Computed values

crystal  case  theory  remark  direct multiphonon capture cross-section at 300 K (hole capture at charge -1) [cm²]
beta-silicon carbide  substitutional Fe impurity at the Si site, total magnetic moment 4 μB for q = 0 and 5 μB for q = -1  DD-r2SCAN + one-dimensional multiphonon theory with HSE06 coupling  from an extrapolated curve; other routes probably dominate; such values missed their lab check badly, and real capture can be far faster  3.2e-17